Calculated properties

Compound, Symmetry, Method, ΔHf [eV per atom], observed
FeTi2VO7, P-1, r2SCAN+U, -2.7, -
LiMn6Ge4Bi2, Amm2, DFT (r2SCAN), 0.0, -
Ag2AuCl4, P-1, r2SCAN+rVV10, -0.5, -
TlSr2PoO6, P21/c, DFT (r2SCAN), -1.8, -
CsNaHgTe2, I-4m2, DFT (r2SCAN), -0.9, -
MnPtO3, R-3, r2SCAN+U, -1.3, -
EuAsO4, I41/amd, DFT (r2SCAN), -2.3, -
YCuGa, P63/mmc, DFT (r2SCAN), -0.6, -
V2RuB2, P4/mbm, DFT (r2SCAN), -0.7, -
TlLuO2, R-3m, r2SCANh, -2.6, -
Na2Sr3V2F12, C2/m, r2SCAN+U, -3.5, -
β-MgAgSb, -, DFT (r2SCAN), -0.2, -
UFe2C2, P-3m1, DFT (r2SCAN), 0.0, -
Cs2Ti2Sb2O, C2/m, DFT (r2SCAN), -1.2, -
RbC8I, Imm2, rev-vdW-DF2, -0.2, -
RbVF3, P63/mmc, r2SCAN+U, -3.0, -
C2NS2Cl3, P21/m, r2SCAN+rVV10, 0.0, -
LiTl2YCl6, Fm-3m, hybrid DFT (HSE06), -1.8, -
Zr2TiAl4Si3, Amm2, DFT (PBE), -0.5, -
Fe3Co3RhAs, R-3m, DFT (r2SCAN), -0.1, -
KPtAs, P63/mmc, DFT (r2SCAN), -0.5, -
GaSe2S4Cl3, P-1, r2SCAN+D4, -0.5, -
PbPdF6, R-3, DFT (PBE), -1.6, -
CdI2-type SiS2, -, rev-vdW-DF2, -0.6, "SiS2 (Ibam): formation enthalpy -250.6 kJ/mol, or -0.8658 eV/atom (298 K)"